Formula  Symmetry  System  Theory  Remark  Result
CdSn2O2Br2  -  N incorporated on the O sublattice in a sheet, 10% N doping  DFT (LDA)  -  CBM depth below vacuum 5.8 eV
rhombohedral In7N2P2Sb3  R3m  neutral In vacancy (site 5 of 7), 42-site supercell  DFT-HSE06  -  density of states within about 0.4 eV of the Fermi energy 0.225 states/eV per atom
tetragonal intermetallic IrCoAl2  P4/mmm  (110) surface, 6.2 Å slab  PBEsol+DMFT  -  maximum PM-phase persistent d-shell moment 0.371 μB; max. instantaneous d moment 1.421 μB; mass enhancement factor 1.479
BaCo2N2  I4/mcm  B substituting for N, 1 in 12  DFT-HSE06  -  energy of substitution 1.0 eV
BeCd4S5  I-4  P substituting for S (next to 4 Cd), 1 in 15  DFT-r2SCAN  -  theoretical max. energy gap near EF 1.752 eV; theoretical energy of the lowest unoccupied state relative to the highest occupied state 0.000 eV
rhombohedral intermetallic RhCo2Al4  R-3m  neutral Al interstitial, 28-site supercell  DFT-r2SCAN  -  density of states within about 0.4 eV of the Fermi energy 0.366 states/eV per atom
orthorhombic intermetallic VNi3  Pmmn  (100) surface, 4.0 Å slab  DFT-r2SCAN  -  electron work function 5.1 eV
rhombohedral Zr2Nb2CN3  R3m  -  TM  -  density of states within about 0.2 eV of the Fermi energy 0.335 states/eV per atom
rhombohedral magnesium bismuth nitride Mg2BiN  R-3m  -  DFT-r2SCAN  -  density of states within about 0.2 eV of the Fermi energy 0.104 states/eV per atom
cementite-type Cr3C  -  (010) surface, 6.6 Å slab  DFT-r2SCAN  doubtful  magnetic moment per atom 0.5 μB per atom
hexagonal intermetallic MnCuGa  P6_3/mmc  -  DFT-PBEsol  -  elastic stiffness constant C13 58.31 GPa; elastic stiffness constant C33 273.7 GPa; elastic stiffness constant C44 55.68 GPa; highest spin magnetic moment among all atomic sites 2.916 μB; Hill-averaged Poisson ratio 0.273; speed of sound (longitudinal, polycrystalline) 5.264 km s⁻¹
SrO2  Cmcm  Ba substituting for Sr, 6.25% Ba  HISS  -  theoretical max. energy gap near EF 5.369 eV; theoretical energy of the lowest unoccupied state relative to the highest occupied state 5.369 eV
orthorhombic zinc chromium aluminum sulfide ZnCrAlS4  Imma  -  PBEsol+SOC  -  highest spin magnetic moment among all atomic sites 2.851 μB; largest single-atom μ_orb (magnitude) 0.022 μB
tetragonal intermetallic Ta8Ag  I4/mmm  -  N12  -  density of states within about 0.4 eV of the Fermi energy 0.952 states/eV per atom
trigonal scandium copper selenide ScCuSe2  P3m1  (11-20) surface, 3.9 Å slab  DFT-HSE06  -  theoretical band-gap energy 2.4 eV
CdSnZnO3  P21/m  (010) surface, 8.8 Å film  HISS  -  CBM depth below vacuum 3.7 eV